Calculated properties

| crystal | space group | case | method | remark | result |
|---|---|---|---|---|---|
| uncovered (110) face of copper | - | O atom (in ClMoO2; bonded to Mo, and to Cu of the surface) of the adsorbed product of the step MoO2Cl2 → MoO2Cl* + Cl*, surface coverage 0.93 nm⁻² | RPBE ΔSCF on r2SCAN+rVV10 geometries | not checked against measurements; not fully relaxed in its magnetic state; the product may have lower forms | O 1s binding energy shift relative to O bonded to Mo in gas-phase MoO₂Cl₂ (work function of the adsorbate-free surface added) -3.73 eV |
| SiO2 on Si3N4 | - | O atom (bonded to 3 Si at 1.78 to 1.92 Å; 4.4 Å from the defect's centre; 1.7 Å into the amorphous SiO2 from the interface) at an O vacancy (charge +2; 5.2 Å into the amorphous SiO2 from the interface) in a stack | r2SCAN ΔSCF on HSE06 geometries | atoms' shifts narrowly missed their lab check; one small model of the interface; not converged with the cell's size | O 1s XPS peak shift toward higher binding energy from the average position inside the amorphous SiO₂ before the defect is introduced 2.59 eV |
| amorphous 1:2:1 indium-gallium-zinc oxide | - | O atom (neighbours Ga at 1.82 Å (which has 4 O), In at 2.11 Å (5 O), In at 2.18 Å (5 O); 3.09 Å from the defect) at an O vacancy (charge 0; the missing O was bonded to 2 In and 1 Ga; nearest metals Zn at 1.5 Å, Ga at 1.8 Å, In at 2.2 Å, In at 2.4 Å and In at 3.7 Å) | LAK ΔSCF on r2SCAN geometries | not checked against measurements; a learned potential made the glass | O 1s core-level binding energy shift relative to the O average in the defect-free film 0.03 eV |
| monoclinic zirconium oxide | P2₁/c, No. 14 | Y-La pair (YZr–LaZr), charge 0, atom: O with 2 Zr at 2.00 to 2.12 Å and 1 La at 2.23 Å, 2.2 Å from the defect | r2SCAN ΔSCF | such values missed their lab check | O 1s core-level shift relative to the same site in the perfect crystal -0.28 eV; O 1s binding energy minus its site-averaged value in the defect-free lattice -0.50 eV; O 1s initial-state CLS vs. the equivalent site in defect-free bulk -0.31 eV; final-state term of the O 1s CLS (referenced to the equivalent site in the defect-free bulk) 0.03 eV |
| a-InGaO (In:Ga = 1:2) | - | O atom (neighbours Ga at 1.88 Å (which has 5 O), In at 2.16 Å (5 O), In at 2.20 Å (5 O), Ga at 2.20 Å (5 O); 1.39 Å from the defect) at an O vacancy (charge 0; the missing O was bonded to 2 In and 2 Ga; nearest metals In at 1.8 Å, Ga at 2.1 Å, Ga at 2.1 Å, In at 2.6 Å and Ga at 3.3 Å) | HSE06 ΔSCF on r2SCAN geometries | not checked against measurements; a learned potential made the glass | O 1s core-level binding energy shift relative to the O average in the defect-free film 0.21 eV |
| monoclinic HfO₂(001) slab supported on non-crystalline SiO₂ | - | O atom (bonded to 1 Si at 1.57 Å and 1 Hf at 2.00 Å with an angle of 152°; 3.1 Å from the defect's centre; 1.5 Å into the amorphous SiO2 from the interface) at an O vacancy with added 2 H (charge -2; 1.2 Å into the monoclinic HfO2 from the interface) in a stack | r2SCAN ΔSCF on HSE06 geometries | atoms' shifts narrowly missed their lab check; one small model of the interface; includes this model's interface dipole | shift in the oxygen 1s binding energy from its average in the interior of the monoclinic HfO₂ in the structure without the defect -0.71 eV |
| amorphous InGaZnO4 of low density (5.53 g/cm³) | - | O atom (of those within 4 Å) whose 1s level changes most at an O vacancy (charge +2) | LAK ΔSCF on r2SCAN geometries | not checked against measurements; a learned potential made the glass; without the cell's charged background, about 0.2 eV higher per unit of positive charge; some sites include a lasting rearrangement of the glass | O 1s XPS binding-energy shift from the element's mean in the defect-free film (33-site average) 0.46 eV; ΔBE(O 1s) relative to the O mean in the defect-free film (min of 33 sites) -0.92 eV; highest O 1s core-level shift among 33 sites, relative to the mean O 1s binding energy of the defect-free film 1.55 eV; relative O 1s binding energy (O mean in the defect-free film set to zero), mean across the 3 sites with 1 Ga + 3 Zn coordination 0.77 eV |
| amorphous HfO2 on amorphous InGaZn4O7 | - | O atom (bonded to 1 H at 0.99 Å, 1 Zn at 2.01 Å and 1 In at 2.10 Å; bonded to the added H; 5.0 Å into the amorphous InGaZn4O7 from the interface) at Hf on Zn's site with added H (charge +3; 3.5 Å into the amorphous InGaZn4O7 from the interface) in a stack | r2SCAN ΔSCF on HSE06 geometries | atoms' shifts narrowly missed their lab check; one small model of the interface; includes a wider rearrangement of the stack | O 1s XPS peak shift toward higher binding energy from the average position inside the amorphous InGaZn₄O₇ before the defect is introduced 1.27 eV |